First-principles data

According to B3LYP-D4/C-PCM, the first intermediate in the aqueous cleavage of the Ge-O bond of Ge(GeH3)3-OH (a cluster model of germanium) by HF2⁻ (3 further explicit waters, etchant at 1 mol/L, associative path; at this point: adduct) has a Ge-O bond distance (bond to the leaving group) of 1.970 Å and a Ge–F distance to the incoming group of 2.372 Å.
According to B3LYP-D4/C-PCM, the second transition state in the aqueous cleavage of the Ge-O bond of Ge(OH)3-OH by OH⁻ (3 further explicit waters, etchant at 1 mol/L, associative path; at this point: Ge-O breaks and 2 H transfers) has a Ge-O bond distance (bond to the leaving group) of 2.418 Å and an absolute value of the imaginary frequency of 112 cm⁻¹.
According to B3LYP-D4/C-PCM, the third transition state in the aqueous cleavage of the Ge-O bond of Ge(OH)3-OSiH3 (a cluster model of SiGe's oxide) by water (4 further explicit waters, in pure water, associative path; at this point: H transfer) has a Ge-O bond distance (bond to the leaving group) of 2.019 Å and an absolute value of the imaginary frequency of 523 cm⁻¹.
According to B3LYP-D4/C-PCM, the third intermediate in the aqueous cleavage of the Ge-O bond of Ge(OH)3-OGe(OH)3 (a cluster model of GeO2) by acid hydrolysis with H3O⁺ (6 further explicit waters, etchant at 1 mol/L, associative path; at this point: adduct) has a Ge-O bond distance (bond to the leaving group) of 2.147 Å.